{"formula": "tetragonal ordered Cd0.5Zn0.5Te", "sg": "P-4m2", "xc": "PBE+D4+SOC", "lowest optical phonon frequency at Γ (imaginary shown as negative) [cm⁻¹]": 37.82}
{"formula": "cubic Ta", "sg": "Im-3m", "xc": "DFT-PBE", "elastic stiffness constant C44 [GPa]": 80.54, "measured": "C44 82.55 GPa (cubic, single crystal, 298 K)"}